Calculated properties

Within DFT (r2SCAN), Ga6AlSb6As (space group R3m, No. 160) (under an applied pressure of 2 GPa) is found to have an electronic density of states near the Fermi level (within about 0.4 eV) of 0.043 states/eV per atom. Within HSE06+D3(BJ), BaSbSe2F (space group P21/c, No. 14) is found to have a calculated band gap Eg of 1.95 eV. Within DSH, RbLiCuAs (space group P21/m, No. 11) (+3% biaxial strain parallel to (001)) is found to have a calculated band gap Eg of 1.57 eV. ScGaO3 (space group P63/mmc, No. 194) (keeping the ScInO3 lattice) was studied in DFT (PBEsol), where its electron band mass equals 0.24 m0. Co3B2 (space group Imma, No. 74) (keeping the Ir3B2 lattice) was studied in DFT (PBEsol), where its mean nearest-neighbor separation equals 2.032 Å and its average distance from the Co site to the atoms in its nearest-neighbour shell equals 2.094 Å. Within MACE-MPA-0 (machine-learned potential), Cs3NbO8 (space group I-42m, No. 121) (keeping the Rb3NbO8 lattice) is found to have a G_Hill of 18.16 GPa, a Hill-averaged Young's modulus of 49.16 GPa, a C11 of 96.39 GPa, a C12 of 57.17 GPa, a C13 of 35.90 GPa and a C33 of 69.04 GPa. Co4RhNi (space group P-6m2, No. 187) was studied in PET-OMat-S (machine-learned potential), where its compression modulus equals 169 GPa. ZnAlSbSe (space group R3m, No. 160) was studied in DFT (PBEsol) (remark: doubtful: the gap is so narrow that the bands may be crossed or inverted), where its calculated band gap Eg equals 0.07 eV.